r²SCAN gives the Ca_Ga-Va_N complex in gallium mononitride (charge 0) (remark: such values missed their lab check) an initial-state N 1s binding-energy shift from the perfect crystal (mean over 2 atoms 2.7 Å from the defect's centre, the lower in value of 2 sorts there) of -1.01 eV, an initial-state N 1s binding-energy shift from the perfect crystal (one atom 2.7 Å from the defect's centre, the higher in value of 2 sorts there) of -0.93 eV, an initial-state N 1s binding-energy shift from the perfect crystal (one atom 2.9 Å from the defect's centre) of 0.40 eV, an initial-state N 1s binding-energy shift from the perfect crystal (mean over 4 atoms 3.3 Å from the defect's centre) of 0.25 eV and an initial-state N 1s binding-energy shift from the perfect crystal (mean over 2 atoms 3.7 Å from the defect's centre) of 0.23 eV.